Calculated properties

monoclinic niobium oxydibromide (NbOBr<sub>2</sub>) (space group #5), 2D form, layer number N = 1
functional: HISS
electron affinity (EA): 4.41 eV

tetragonal Zr<sub>5</sub>Mo (space group #123), (101) facet, 6.4 Å thick film
functional: GGA-PBEsol
computed electronic band gap: 0.00 eV

D019 Co<sub>3</sub>Pt, (0001) facet, 4.1 Å thick film
functional: HSEsol
vacuum work function: 4.70 eV

orthorhombic Ag<sub>3</sub>PSe<sub>4</sub> (space group #31), (100) facet, 15.7 Å thick film
functional: SCAN
remark: doubtful: it includes the strain energy of another functional's geometry
surface formation energy: 0.28 J m⁻²

TiVRuSn (space group F-43m), (110) surface, 6.7 Å film
functional: r²SCAN
surface formation energy: 1.97 J m⁻²

rhombohedral Sc<sub>4</sub>Au<sub>2</sub>CuGa (space group #166), (11-20) facet, 11.7 Å thick film
functional: HSE
vacuum work function: 3.80 eV

tetragonal BPSe<sub>4</sub> (space group #82), point defect Se<sub>B</sub><sup>0</sup>, 30-atom supercell
functional: mBJ
remark: doubtful
net spin magnetic moment per cell: 1 μ_B
largest on-site spin moment: 0.284 μ_B

trigonal Ni<sub>2</sub>AgIn<sub>2</sub> (space group #156), (11-20) facet, 8.6 Å thick film
functional: HSEsol
computed electronic band gap: 0.00 eV

MoNi2, (001) film, about 8 Å thick ({0001} on the underlying hexagonal axes), with Pt for the outermost Ni
functional: WC
density of states within about 0.2 eV of the Fermi energy: 0.770 states/eV per atom

cubic ScRhCoIn (space group #216)
functional: SevenNet-0 (machine-learned potential)
formation enthalpy: -0.55 eV atom⁻¹

SrBiO2Br (space group P21/m), Ti substituting for Bi, 1 in 6
functional: HSE
substitution energy E<sub>sub</sub>: -3.69 eV

Ru4Co5 (space group I4/mmm)
functional: r²SCAN
total magnetic moment per atom: 1.15 Bohr magnetons per atom